Simulation summary

Calculations on a substitutional Si impurity at the Zr site in monoclinic ZrO2 (charge-neutral defect, Si displaced from the lattice site after relaxation) with PBEsol (partly with r²SCAN force constants) + T-matrix (remark: not checked against measurements; the host's anharmonic force constants fit less well than usual) yield a lowest resonant phonon-scattering frequency, sharp or broad, from the scattering phase shifts of 3.2 THz. With DFT (r2SCAN), we obtain for S trapped at a vacancy of O in IrO2 (P42/mnm) (S next to 3 Ir and 1 O, including the vacancy's formation, S taken from H2S with release of H2, removed O referred to the pure element) (remark: not checked against measurements) a heat of solution without zero-point correction of 2.65 eV and a solution energy E_sol including zero-point energy of 2.60 eV. Calculations on Ga in an interstitial position in trigonal V2N (P-31m, No. 162) with DFT (r2SCAN) yield a Ga Bader charge of -0.99 e, a magnetic moment on the Ga atom of 0 Bohr magnetons, a relaxation volume of 17.5 Å3 and a shortest gallium-vanadium distance of 2.20 Å. With r²SCAN on HSE06 geometries, we obtain for a complex of Cr in an interstitial position and Au on a lattice site in diamond cubic Si (Fd-3m, No. 227) (charge -1, spin 2, about Cs symmetry, nucleus: Cr with 9 Si at 2.48 to 2.80 Å and 1 Au at 2.59 Å, part of the defect and with the most spin) (remark: not checked against measurements; sensitive to the k-mesh; rough, as it's sensitive to the k-mesh; the sign means little, as η is near 1) a ⁵³Cr quadrupole coupling constant of -6.45 MHz.